Computed values

| Crystal | Space group | Case | Functional | Remark | Result | experimental value |
|---|---|---|---|---|---|---|
| amorphous oxide of In and Zn in the atomic ratio 2:1 | - | O atom (bonded to 2 In and 2 Zn; 3.87 Å from the defect) at interstitial H (charge +1; as a hydroxyl; nearest metals Zn at 2.3 Å, In at 2.6 Å, In at 2.7 Å, In at 2.8 Å and In at 3.0 Å) | HSE06 on r²SCAN geometries | such values missed their lab check; a learned potential made the glass | ¹⁷O quadrupole coupling constant (C_Q) 1.43 MHz | - |
| HfF4(100) with one added HfF4 unit | - | reaction Hf* + 4 F* + 3 Si(CH3)3(OCH3)(g) → HfF(OCH3)3(g) + 3 SiF(CH3)3(g) at the added Hf atom (originally bonded to 6 F), 1.52 nm² cell | rev-vdW-DF2//r²SCAN+rVV10 | r2SCAN+rVV10 missed its lab check on which materials etch | overall reaction energy, normalised to the number of atoms removed 1.11 eV | - |
| wurtzite ZnO | P63mc | Au on Zn's site, in its lowest form at each charge | r²SCAN | not checked against measurements | (−/0) level relative to the valence band maximum 0.70 eV; d(ET − EV)/dp, 0/-1 level 7 meV/GPa; rate of change with pressure of EC − ET for the (0/-1) level 3 meV/GPa | ZnO (P63mc): defect level above the valence band 450 meV (for Au, acceptor, approximate) |
| an O vacancy with added 2 H near the interface of HfO2 on Si(001) | - | 2.7 Å into the amorphous HfO2 from interface 1, the upper (001) face of Si against HfO2 | HSE06 | one site in one model | net spin moment, q = +1 1 Bohr magnetons; peak single-atom spin from Hirshfeld population analysis, on Si, in the +1 charge state 0.53 Bohr magnetons | - |
| aqueous cleavage of the Ge-Si bond of GeH2-Si on an edge of a ten-atom cage cut from silicon and capped with H, as on a (100) face, with Si elsewhere (a cluster model of SiGe) by HF2⁻ | - | 3 additional explicit water molecules, 1 M etchant, direct pathway without adduct formation | ωB97M-V/C-PCM//B3LYP-D4 | this method missed its lab check; the change with temperature is unreliable; ωB97M-V's barriers for Ge and SiGe are far above those from measured etch rates | log10 of the reaction rate per bond in 1/s from the Eyring equation at 80 °C with 1 M etchant -12.5 | - |
| ScAl | Pm-3m, no. 221 | Si replacing Sc | PBEsol on r²SCAN geometries | not checked against measurements; may not be converged with the cell's size | solution energy of Si relative to bulk Si and bulk Sc 1.33 eV | - |
| the reaction CCCHC(O)CO* → CCCHC(C)O* + O* on Rh(100) | - | - | optB88-vdW//rev-vdW-DF2 | not checked against measurements | reaction energy at infinite separation of the adsorbed species 0.17 eV | - |
| polar orthorhombic (Pca21) ZrO2 with Ce on 6.25% of the cation sites | - | (111) film at +1% biaxial strain, one quasi-random Zr30Ce2O64 cell, uniform polarization reversal with oxygen crossing the cation planes, through Pbcm | r²SCAN+rVV10 | this method missed its lab check; real films switch at far lower fields | homogeneous-switching coercive field from the path's steepest slope, forward 13.8 MV/cm; intrinsic coercive field for backward switching, from the steepest slope of the energy path 13.9 MV/cm | - |
| IrAl | Pm-3m | Zn migration by the vacancy mechanism, on Al's site, paired with a vacancy of Al | r²SCAN | this method missed its lab check; the ideal crystal is unstable in this method; an upper bound | activation energy for diffusion with a frozen-in vacancy concentration 2.61 eV | - |
| low quartz (silicon dioxide) | - | N replacing O complexed with Mg replacing Si, most stable geometry for each charge state | HSE06 | the supercell may bias an open shell's anisotropy; not checked against measurements | shift of the defect formation energy on -1.5% hydrostatic volume change, q = +2, Fermi level pinned at the valence band maximum 27 meV; shift of the defect formation energy on +1.5% hydrostatic volume change, q = +2, Fermi level pinned at the valence band maximum -25 meV; strain-induced shift in formation energy under -2% in-plane biaxial strain on (001), q = +2, EF = E_VBM 92 meV; strain-induced shift in formation energy under +2% in-plane biaxial strain on (001), q = +2, EF = E_VBM -118 meV; ΔE_form (-1% strain, uniaxial stress ∥ [100], q = +2, EF at VBM, most stable orientation) 0 meV; ΔE_form (+1% strain, uniaxial stress ∥ [100], q = +2, EF at VBM, most stable orientation) -27 meV | - |
| amorphous Ga2O3 | - | Ga atom (bonded to 5 O; to 6 O without the defect; 2.09 Å from the defect) at an O vacancy (charge +2; the missing O was bonded to 4 Ga; nearest metals Ga at 2.0 Å, Ga at 2.1 Å, Ga at 2.5 Å, Ga at 2.7 Å and Ga at 3.1 Å) | HSE06 on r²SCAN geometries | such values missed their lab check; a learned potential made the glass | ⁷¹Ga quadrupolar coupling constant C_Q -19.7 MHz | - |
| a-InGaZnO (In:Ga:Zn = 2:3:1) | - | O atom (bonded to 1 In, 2 Ga and 1 Zn; 3.92 Å from the defect) at an O vacancy with one H 6.0 Å away (charge -1; as H on metal; the missing O was bonded to 1 In and 2 Ga; the metals nearest to the vacant site are In at 2.0 Å, Zn at 2.3 Å, Ga at 2.5 Å, Ga at 3.0 Å and In at 3.1 Å) | r²SCAN | such values missed their lab check; a learned potential made the glass; it may ionize in a larger cell; metals trap two of the electrons, and in HSE06 such forms are almost never as stable as charge +1 | ¹⁷O quadrupole coupling constant (C_Q) -3.08 MHz; EFG asymmetry parameter η 0.51 | - |
| a-InGaZnO (In:Ga:Zn = 2:1:2) | - | hydroxyl's O at interstitial H (charge +1) | LAK with a full core hole on r²SCAN geometries | such values missed their lab check; a learned potential made the glass; some sites aren't minima in HSE06; some sites include a lasting rearrangement of the glass | photon energy at which the O K-edge absorption cross-section rises to 0.25 Mb (mean of 28 sites, 1 eV broadening, calibrated on the experimental ZnO peak) 533.45 eV; 28-site minimum of the O K-shell photoabsorption threshold Eth (0.25 Mb crossing, 1 eV smearing, calibrated to the experimental ZnO peak position) 532.50 eV; O K-edge XANES onset energy (maximum across 28 sites, 0.25 Mb cross-section criterion, 1 eV broadening, energy scale aligned with the measured ZnO peak) 534.50 eV; spread (1 s.d.) of the X-ray absorption onset at the oxygen K edge among 28 sites 0.48 eV; site-averaged O K-edge XANES onset energy (4 sites with 2 In nearest neighbors, 0.25 Mb cross-section criterion, 1 eV broadening, energy scale aligned with the measured ZnO peak) 532.85 eV; photon energy at which the O K-edge cross-section first reaches 0.25 Mb, averaged over the 3 sites bonded to 2 In and 1 Ga (1 eV broadening, calibrated to the measured ZnO peak) 533.32 eV | - |
| modified H:Si(110), 1 ML H on top Si sites plus 9.6 H per nm² | - | recoil ejection of SiH3 from the surface, whole SiH3 group kicked along the outward surface normal, 1 Si–Si bond to the surface, group's Si atom 2.44 Å below the topmost atom, 1.25 nm² cell, 0 K | r²SCAN | this method missed its lab check on differences between elements' cohesive energies | frozen-geometry removal energy E_rem of neutral SiH3 3.18 eV | - |
| CH3N(CH3)CH2C(CH3)O* on Al/Cu-terminated θ-CuAl2(101) | - | - | RPBE//rev-vdW-DF2 | the same calculation in rev-vdW-DF2 missed its lab check | E_ads (negative if bound) -0.48 eV; ΔE_form (ref. CH4(g), H2O(g), NH3(g), H2(g)) 5.89 eV | - |
| AlN(10-10), with one OH on each top Al and one H on each top N | - | reaction O-H* + AlMe3 → O-AlMe2* + CH4 (first ligand exchange), 0.93 nm² cell | r²SCAN+rVV10 | - | post-reaction bond distance R(Al-O) of the newly formed bond 1.75 Å | - |
| copper substituting for silicon at the Σ3 (111)[1-10] symmetric tilt grain boundary in fluorite NiSi2 | - | one segregated atom for every 0.88 nm² of boundary | GGA-PBEsol | not checked against measurements | min E_seg vs. substitutional solute in bulk NiSi2 (E_seg < 0: segregation favored) 1.30 eV | - |
| AlSb (space group F-43m) doped with Te to 1.1×10²¹ cm⁻³ (6.25% substitution of Sb) | - | neutral dopants in a periodic supercell, lattice constants fixed at the undoped r2SCAN+rVV10 values, without SOC | r²SCAN | not checked against measurements | EF relative to the CB edge (undoped host, rigid bands, equal number of added electrons) 0.271 eV; Fermi-level density of states N(EF) for the same number of electrons in rigid host bands 7.4e+21 per eV per cm³ | - |
| a-InGaZnO4 at a low density of 5.24 g/cm³ | - | O atom (neighbours Ga at 1.85 Å (which has 4 O), Ga at 1.93 Å (5 O), Zn at 2.12 Å (4 O), In at 2.25 Å (6 O); 3.6 Å from the defect) at an O vacancy (charge 0; the missing O was bonded to 2 In and 1 Ga; nearest metals In at 1.7 Å, In at 1.8 Å, Ga at 2.2 Å, Ga at 2.9 Å and In at 3.4 Å) | r²SCAN with half a core hole | such values missed their lab check; a learned potential made the glass | O K-edge absorption onset shift relative to the same atom without the defect -0.29 eV; shift in the center of gravity of the O K-edge absorption relative to the same atom without the defect 0.34 eV | - |
| monatomic iodine adsorbed on the (110) facet of RhAl terminated by both Al and Rh after uptake of 8.9 oxygen adatoms per square nanometer | - | 1.01 nm² surface supercell | rev-vdW-DF2 | the surface itself rearranges; may include a further rebuilding of the surface | net charge of the adsorbed species by Bader analysis -0.45 e; work-function difference between the surface with and without the adsorbate -0.15 eV; highest adsorbate normal-mode frequency (harmonic approximation) 118 cm⁻¹ | - |
| first intermediate in the aqueous cleavage of the Si-C bond of SiF3-CH2NH2 (a cluster model of a low-k film, as made or after a plasma) by HF2⁻ | - | 3 further explicit waters, etchant at 1 mol/L, associative path; at this point: adduct | B3LYP-D4/C-PCM | - | length of the Si–C bond to the leaving group 1.890 Å | - |
| Ga solute at the (11-21)[1-100] symmetrical tilt grain boundary in hcp Ru | - | one segregated atom for every 0.84 nm² of boundary | GGA-PBEsol | the same calculation in r2SCAN missed its lab check | segregation energy at the most stable site, relative to a substitutional site in bulk Ru (negative = favorable segregation) -0.65 eV | - |
| L1₂ Al3Sc Σ3 (112)[1-10] symmetric tilt grain boundary with Ni replacing Sc | - | solute concentration per unit boundary area: 0.61 nm⁻² | RPBE | not checked against measurements | segregation energy at the most favorable site relative to the corresponding bulk Al3Sc site, negative if segregating -0.91 eV | - |
| an O vacancy holding one H in amorphous In-Al oxide (In:Al = 2:1) | - | - | r²SCAN | a learned potential made the glass; not checked against measurements | standard deviation over sites of the reaction energy per H for filling the vacancy from H2 gas, charge state 0 empty and +1 filled, Fermi level at the CBM 0.20 eV; standard deviation over sites of the reaction energy per H for filling the vacancy from H2 gas, charge state +2 empty and +1 filled, Fermi level at the CBM 0.48 eV | - |